We ran rev-vdW-DF2 on the reaction Al(CH3)3F* → Al(CH3)3* + F* on Al/Rh-terminated RhAl(110) (remark: this method puts whole depositions too far uphill) and found that its reaction energy at infinite separation of the adsorbed species is 0.07 eV. When the gas-phase dissociative electron attachment e⁻ + GaMe2(NSi2H6) → GaMe(NSi2H6)⁻ + CH3 is calculated with CCSD(T)//ωB97X-D3(BJ) (remark: not checked against measurements), the thermodynamic threshold (T = 0 K) is 1.42 eV. When amorphous indium gallium zinc oxide (In:Ga:Zn = 1:4:1 in atomic ratio) with interstitial oxygen (at a site where it rests at charge 0 as a peroxide ion, with O bonded to Ga at 1.89 Å, In at 2.11 Å, and O bonded to Ga at 1.94 Å, Zn at 2.10 Å) is calculated with r2SCAN meta-GGA (remark: a learned potential made the glass; not checked against measurements, and a related check on crystals missed; a single hole may be bound too weakly; one site in one model), the correlation energy U including structural relaxation is 0.06 eV. When the gas-phase reaction Sn(dmamp)2 + H2O → Sn(OH)(dmamp) + Hdmamp (dmamp: 1-dimethylamino-2-methyl-2-propoxo) is calculated with transition-state theory on ωB97M(2)//PBE0-D3(BJ) (remark: not checked against measurements; the barrier from the reactants' complex may be much higher), the decadic logarithm of the rate per molecule (s⁻¹) at T = 200 °C with 100 Pa of the co-reactant is -2.8, the decadic logarithm of the rate per molecule (s⁻¹) at T = 300 °C with 100 Pa of the co-reactant is -1.9 and the decadic logarithm of the rate per molecule (s⁻¹) at T = 400 °C with 100 Pa of the co-reactant is -1.3. When an O atom (bonded to 1 In, 1 Ga and 1 Zn at 1.84 to 2.10 Å) in amorphous InGaZnO4 (cooled at 3 K/ps) (defect-free, quenched sample 1) is calculated with r2SCAN with semicore states (remark: such values missed their lab check; a learned potential made the glass; the sign means little, as η is near 1), the ¹⁷O NMR quadrupolar coupling parameter C_Q is -3.87 MHz. When the EI fragmentation LaCl$_{3}$(NH$_{3}$) + e⁻ → [NH$_{3}$]⁺ + LaCl$_{3}$ + 2e⁻ (gas phase) is calculated with PBE0-D3(BJ)//ωB97X-D3(BJ) (remark: not checked against measurements), the thermodynamic threshold (T = 0 K) is 11.24 eV. We ran LAK on HgKAs in P6$_{3}$/mmc (r2SCAN structure) (remark: without dispersion, so weakly bound layers or chains may lie too far apart; its Fermi surface is small, so slight doping could change this greatly; it has a gap, or nearly one, in some functional, so may be no metal) and found that its ballistic-limit conductance per cross-sectional area, current crossing the (0001) plane is 0.00353 ×10¹⁵ S/m², its ballistic-limit conductance per cross-sectional area, current crossing the (10-10) plane is 0.0201 ×10¹⁵ S/m², its ballistic-limit conductance per cross-sectional area, current crossing the (11-20) plane is 0.0201 ×10¹⁵ S/m² and its ballistic-limit conductance per cross-sectional area, current crossing the (10-11) plane is 0.0188 ×10¹⁵ S/m². When the HCO/Ru(10-11) adsorption system is calculated with RPBE//rev-vdW-DF2 (remark: the same calculation in rev-vdW-DF2 missed its lab check), the ΔE$_{form}$ with CH$_{4}$, H$_{2}$O and H$_{2}$ gases as the energy reference is 1.37 eV.